Computed values

Crystal, Symmetry, System, Method, Remark, Result
bare W(110), -, "reaction Hf(NMe2)4 → C8H23HfN4* + H* (by C-H scission; Hf(NMe2)4 = tetrakis(dimethylamido)hafnium) at a full inhibitor layer of butanal (bound by butanal → C4H7O* + ½ H2; 4.0 per nm²), less one molecule per cell,, 1.48 nm² cell, gas at 10 Pa", transition-state theory on r²SCAN+rVV10, not checked against measurements; assumes that the H is carried off; with estimated vibrations, "log10 of the net rate per site in s⁻¹, ignoring competing reactions (150 °C) 0.0; log10 of the net rate per site in s⁻¹, ignoring competing reactions (250 °C) -1.3; log10 of the net rate per site in s⁻¹, ignoring competing reactions (350 °C) -2.2"
CH3CH2C(C)(O)CHCHC/Rh(211), -, -, rev-vdW-DF2, -, shortest bond from adsorbate C to surface Rh 1.94 Å; shortest bond from adsorbate O to surface Rh 2.08 Å; longest C-C bond length within the adsorbate 1.54 Å; C-O bond length within the adsorbate 1.48 Å
H-terminated Si(001)-(2×1) under +1.5% in-plane strain, -, "reaction PH3(g) + H* → PH2* + H2(g) (exchange with a surface group; the two bonds swap partners) at a surface Si atom, 2.44 nm² simulation cell", rev-vdW-DF2//r²SCAN+rVV10, not checked against measurements, "activation barrier (from the adsorbed state) 2.06 eV; transition-state energy (relative to the separated reactants) 1.83 eV; reverse barrier (from the adsorbed products) 2.18 eV; overall barrier (largest rise from any state to a later one, desorption included) 2.06 eV"
monoclinic InGaZnO4 (indium gallium zinc oxide), "P2/m, no. 10", "O-site Se, cation-ordered cell, O site with 2 Ga + 2 Zn neighbours and average bond length 2.03 Å, M = 0 μB at charge +2, M = 1 μB at charge +1", r²SCAN + one-dimensional multiphonon theory with HSE06 coupling, "one charge is never the lowest (negative U); one vibration describes it poorly; other routes probably dominate; such values missed their lab check badly, and real capture can be far faster", direct multiphonon capture cross-section at 300 K (electron capture at charge +2) 2.8e-16 cm²
4H-carborundum, "P6_3mc, no. 186", "pair made of a Si-on-C antisite and H at an interstitial site, 4H polytype, charge 0, spin 1/2, on the hexagonal site of C, about Cs symmetry, nucleus: Si with 1 H at 1.84 Å, 3 C at 1.87 to 1.88 Å and 1 Si at 2.18 Å, 1.84 Å from the atom with the most spin", HSE06 hybrid DFT, this charge is never the stable one; the isotropic part lacks core polarization, isotropic ²⁹Si hyperfine coupling a -118 MHz; axial ²⁹Si hyperfine coupling b (A∥ = a + 2b) -11.7 MHz
CH2CHCH2/Cu(111), -, -, RPBE//rev-vdW-DF2, the same calculation in rev-vdW-DF2 missed its lab check, formation energy (against CH4(g) and H2(g)) 4.04 eV
"acetic acid adsorbed on Si0.5Ge0.5(100), with OH on each dimer's Si and H on its Ge, on alternate sides of the row", -, "molecular adsorption, coverage 0.82 nm⁻²", r²SCAN+rVV10, "one random arrangement of the alloy; at best metastable, as a reacted form is lower in r2SCAN+rVV10", net Bader charge on the adsorbate 0.01 e; vacuum level shift on adsorption -0.15 eV
the gas-phase reaction Ge(nPr)4 → GeH(nPr)3 + propene, -, -, transition-state theory on CCSD(T)//PBE0-D3(BJ), not checked against measurements, log10 of the high-pressure rate constant in s⁻¹ (200 °C) -27.0; log10 of the high-pressure rate constant in s⁻¹ (300 °C) -19.8; log10 of the high-pressure rate constant in s⁻¹ (400 °C) -14.8